DFT results

Calculations on an As atom (bonded to 3 H, and to Zn of the surface) of intact adsorbed AsH3 on pristine surface of amorphous InGaZnO4 (θ = 0.86 nm⁻²) with r²SCAN ΔSCF on r²SCAN+rVV10 geometries (remark: not checked against measurements; one small patch, and a learned potential made the glass) yield a core-level As 3d5/2 binding-energy shift (relative to As bonded to 3 H in gaseous AsH3) of 0.72 eV, an initial-state part of the As 3d5/2 shift (relative to As bonded to 3 H in gaseous AsH3) of 2.33 eV and a final-state (screening) part of the As 3d5/2 shift (relative to As bonded to 3 H in gaseous AsH3) of -1.61 eV.
Calculations on CH3CHCHC(CH3)O on the mixed cobalt/silicon-terminated CoSi (100) surface with detailed balance with unit sticking on optB88-vdW//rev-vdW-DF2 (remark: the same calculation in rev-vdW-DF2 missed its lab check on binding energies) yield a log10 of the desorption rate constant in s⁻¹ (200 °C) of -3.6, a log10 of the desorption rate constant in s⁻¹ (300 °C) of 0.4 and a log10 of the desorption rate constant in s⁻¹ (400 °C) of 3.1.
Calculations on interstitial N in zinc-blende InSb [F-43m] with r²SCAN+rVV10 with HSE06 band edges (remark: an unsure finite-size correction; a lower state may be missing; spin-orbit coupling matters here, and is left out; this method missed its lab check) yield a transition level above valence band (+1/0) of 0.15 eV and a transition level below conduction band (+1/0) of 0.21 eV.
Calculations on the Σ7 (21-30)[0001] symmetric tilt grain boundary in hcp Hf with DFT (r2SCAN) (remark: may depend on the cell's size) yield a radius of the largest interstitial hole, to the nearest nucleus of 2.26 Å.
With hybrid DFT (HSE06), we obtain for wurtzite GaN with Sc on 66.7% of the cation sites (stress-free, one quasi-random Sc32Ga16N48 cell, single domain) (remark: not checked against measurements) a piezoelectric constant e33 of 5.07 C/m², a piezoelectric constant e31 of -0.83 C/m², a piezoelectric constant e15 of -0.03 C/m² and a piezoelectric constant e31,f of a clamped film of -4.99 C/m².
With r²SCAN+rVV10//rev-vdW-DF2, we obtain for the reaction SiHCl* → SiCl* + H* on Ni/Si-terminated NiSi(111) (remark: the same calculation in rev-vdW-DF2 missed its lab check; the saddle is mainly another motion than the bond's breaking) an activation barrier from the adsorbed reactant of 0.26 eV.
Calculations on the reaction Si-H* + Ru(tmm)(CO)3 → Si-Ru(CO)3(tmm·H)* (Ru(tmm)(CO)3 = tricarbonyl(trimethylenemethane)ruthenium) at a full inhibitor layer of butylphosphonic acid (bound by BuPO3H2 + H* → PC4H10O3* + H2; 5.1 per nm²), less one molecule per cell, on Si(100)-(2×1), with one H on each dimer atom (1.18 nm² cell, gas at 10 Pa) with transition-state theory on optB88-vdW//r²SCAN+rVV10 (remark: not checked against measurements; a surface atom is drawn up, over an unknown barrier; from a constrained structure, not a true saddle; other bonds change too; with estimated vibrations) yield a log10 of the rate constant of the reaction from the adsorbed state in s⁻¹ (250 °C) of -39.8.
With r²SCAN+rVV10, we obtain for Bi-doped tetragonal (P42/nmc) Hf0.5Zr0.5O2 with Bi on 18.8% of cation sites and compensating vacancies on 4.69% of O sites (relaxed lattice parameters and positions (zero stress), one Hf13Zr13Bi6O61 SQS, no configurational averaging) (remark: the tetragonal cell is distorted, and is tetragonal only on average) an effective coordination number of O of 3.3 and a mean bond length of O of 2.160 Å.
Calculations on the gas-phase DI process e⁻ + Rh(CO)3(NO) → 2e⁻ + Rh(CO)2(NO)⁺ + CO with PBE0-D3(BJ)//ωB97X-D3(BJ) (remark: not checked against measurements; the double hybrid and the other functionals disagree) yield a thermochemical threshold energy at 0 K of 9.20 eV.
Calculations on substitutional N at a site 0.7 Å below the Mo(111) surface (relaxed N position: off-site) with RPBE on rescaled rev-vdW-DF2 geometries (remark: the same calculation in rev-vdW-DF2 missed its lab check on pure metals) yield a substitution energy (N taken from gaseous NH3 minus 3/2 H2, Mo returned to solid Mo) of 1.09 eV and a segregation energy (from the like site 5.2 Å deep, negative if this site is favored) of -1.75 eV.
Calculations on Nb(110) with subsurface interstitial H (1.6 × 10¹⁴ H atoms/cm², most stable position down to a depth of 2.15 Å) with rev-vdW-DF2 yield a vibrational frequency of H in the fixed host (lowest of three modes) of 1025 cm⁻¹, a vibrational frequency of H in the fixed host (middle of three modes) of 1367 cm⁻¹ and a vibrational frequency of H in the fixed host (highest of three modes) of 1543 cm⁻¹.
With PBE0-D3(BJ), we obtain for the gas-phase reaction LaBr → La + Br (remark: not checked against measurements; a ground state's spin is unsure; spin-orbit coupling is treated only roughly) a bond dissociation enthalpy at 298 K of 437.9 kJ/mol and a reaction entropy at 298 K and 1 bar of 89 J/(mol K).
With r²SCAN+rVV10, we obtain for wurtzite GaN alloyed with Er at 50% of the cation sites (fully relaxed, single Ga24Er24N48 SQS, single domain) (remark: not checked against measurements) a piezoelectric constant e33 of 2.43 C/m², a piezoelectric constant e31 of -0.58 C/m², a piezoelectric constant e15 of -0.21 C/m² and a piezoelectric constant e31,f of a clamped film of -2.30 C/m².
Calculations on gaseous MoCl2(NCMe)2 (name: bis(acetonitrile)dichloromolybdenum) with r²SCAN-D4//ωB97X-D3(BJ) (remark: not checked against measurements) yield a vertical ionization energy of 6.52 eV and an adiabatic ionization energy of 6.05 eV.
Calculations on the gas-phase dissociative electron attachment e⁻ + AlH2(OMe) → AlH2 + OCH3⁻ with B2GP-PLYP-D3(BJ)//ωB97X-D3(BJ) (remark: not checked against measurements) yield a thermochemical threshold energy at 0 K of 3.46 eV.
With r²SCAN+rVV10//rev-vdW-DF2, we obtain for the reaction Rh(acac)2* → Rh(CH3C(O)CC(CH3)O)(acac)* + H* on Al/Rh-terminated RhAl(110) (acac: acetylacetonate) (remark: this method puts whole depositions too far uphill) a reaction energy (each species adsorbed separately) of -0.18 eV.
Calculations on Hf0.5Zr0.5O2:La (Pca2₁, 6.25% cation-site substitution, 1.56% of O sites vacant for charge balance) ((001) thin film under -1% biaxial strain, one quasirandom Hf15Zr15La2O63 supercell) with r²SCAN+rVV10 yield a volume per cation site of 33.71 Å³, a mean polar displacement of the anions from their fluorite sites of 0.286 Å and a mean in-plane stress (positive if tensile) of -4.3 GPa.
With DFT-PBEsol, we obtain for Gd-doped m-Hf0.5Zr0.5O2 (P21/c), 12.5 cat% Gd, with 3.12% compensating O vacancies (on a (001) polar-phase template at +2% epitaxial strain, in its own energetically favored orientation, one Hf14Zr14Gd4O62 quasirandom configuration) (remark: not checked against measurements) a shortest edge of the pseudocubic cell of 5.174 Å, a middle edge of the pseudocubic cell of 5.182 Å and a longest edge of the pseudocubic cell of 5.362 Å.
With r²SCAN molecular dynamics, we obtain for one impact of a neutral 14 eV Ar atom on graphite(0001) slab (incidence angle 60° from the surface normal, impact parameters 1.79 and 1.37 Å to two top-layer C atoms, slab at 0 K, depth measured from the topmost host atom, positive inward) (remark: one trajectory, not a mean) a kinetic energy of the projectile (at 51.3 fs) of 9.79 eV, a kinetic energy of the projectile (at 70.5 fs) of 9.40 eV, a kinetic energy of the projectile (at 89.7 fs) of 9.52 eV, a kinetic energy of the projectile (at 118.4 fs) of 9.55 eV and a kinetic energy of the projectile (at 137.6 fs) of 9.55 eV.
With rev-vdW-DF2//r²SCAN+rVV10, we obtain for the reaction [C4H7O2]* + Mo(CO)6 → [C4H7O2]Mo(CO)5* + CO at a full inhibitor layer of butanoic acid (bound by nPrCOOH + OH* → C4H7O2* + H2O; 3.4 per nm²) on amorphous SiO2 with 4.1 OH/nm² (simulation cell cross-section 1.45 nm²) (remark: not checked against measurements; one patch of a glass that a learned potential made; the separated products may be too high; the slab has a lower form) a reaction energy (from the separated reactants to the separated products) of 0.46 eV.
With CCSD(T)//ωB97X-D3(BJ), we obtain for the gas-phase oxidative addition of SiH4 to IrCl(CO)2 to form IrH(SiH3)Cl(CO)2 (remark: the same calculation in ωB97M-V missed its lab check on transition metals' reaction enthalpies) a reaction enthalpy at 298 K of -110.3 kJ/mol.
With r²SCAN+SOC, we obtain for orthorhombic BaRh3Pb6 [No. 63] (crystal structure from r2SCAN, cell edges c, a, b in order of increasing length) a ballistic conductance per area (across the (111) plane) of 0.359 ×10¹⁵ S/m².
With RPBE on rescaled rev-vdW-DF2 geometries, we obtain for substitutional Zn at the Sc site 4.9 Å below the Al/Sc-terminated Al3Sc(111) surface (remark: the same calculation in rev-vdW-DF2 missed its lab check on pure metals) a substitution energy (Zn taken from solid Zn, Sc returned to solid Sc) of 2.59 eV.
Calculations on the second transition state in the aqueous cleavage of the Si-O bond of SiF2-O in the ring SiF2O(SiH2O)3 (a cluster model of SiO2) by water (helped by H3PO4) (3 further explicit waters, etchant at 1 mol/L, associative path; at this point: 2 H transfers) with B3LYP-D4/C-PCM yield a Si-O distance (bond to the leaving group) of 1.691 Å and a magnitude of the imaginary frequency of 359 cm-1.
Calculations on dissociative electron attachment to gas-phase TaO(OH)3 yielding Ta(OH)3⁻ + O with CCSD(T)//ωB97X-D3(BJ) (remark: not checked against measurements) yield a thermochemical threshold energy at 0 K of 8.02 eV.
Calculations on the Σ37 (610)[001] symmetric tilt grain boundary in fcc Rh with DFT-PBEsol (remark: not checked against measurements) yield a work of separation of 4.23 J/m².
With transition-state theory on RPBE//r²SCAN+rVV10, we obtain for the reaction SiH2Cl2(g) → SiHCl2* + H* (dissociative adsorption) at the two atoms of one dimer (bare Ge and bare Ge) on otherwise H-terminated Ge(001)-(2×1) (periodic surface cell, 2.56 nm²) (remark: r2SCAN+rVV10 missed its lab check on barriers) a log10 of the rate of crossing the barrier in s⁻¹ (from the gas at 1 Torr, per free site, 300 °C) of -5.6, a log10 of the rate of crossing the barrier in s⁻¹ (from the gas at 1 Torr, per free site, 400 °C) of -4.6 and a log10 of the rate of crossing the barrier in s⁻¹ (from the gas at 1 Torr, per free site, 500 °C) of -3.8.
Calculations on substitutional Cu on the Si site in cubic cobalt disilicide [No. 225] with DFT (r2SCAN) (remark: not checked against measurements) yield a solution energy (against bulk Cu and bulk Si) of 1.66 eV.
With r²SCAN ΔSCF on r²SCAN+rVV10 geometries, we obtain for an O atom (bonded to H and C; donating an H bond to O) of intact adsorbed CF3COOH on clean α-Al2O3(0001) slab (θ = 0.73 nm⁻²) (remark: its lab check passed, but had no case like this; at best metastable, as a reacted form is lower; a bond of the surface opens) a core-level O 1s binding energy (from the vacuum level of the adsorbate-free surface, calibrated to one measured line) of 537.34 eV, a core-level O 1s binding-energy shift (relative to the substrate's own line) of 2.00 eV, an initial-state part of the O 1s shift (relative to the substrate's own line) of 1.02 eV and a final-state (screening) part of the O 1s shift (relative to the substrate's own line) of 0.98 eV.
With PBEsol + defect scattering theory, we obtain for antisite Cu on the Al sublattice in tetragonal copper dialuminide [No. 140] (remark: not checked against measurements) a residual resistivity in the dilute limit (averaged over directions) of 2.32 μΩ cm per at.%.
Calculations on the gas-phase dissociation B(CH2SiMe3)Cl2 → BCl2 + CH2SiMe3 with r²SCAN-D4//ωB97X-D3(BJ) (remark: not checked against measurements) yield a bond dissociation energy at 0 K of 4.30 eV.
With CCSD(T)//PBE0-D3(BJ), we obtain for the gas-phase reaction AsH2(NEt2) → AsH3 + EtN=CHMe (remark: not checked against measurements) an activation enthalpy at 298 K (one step) of 324.9 kJ/mol.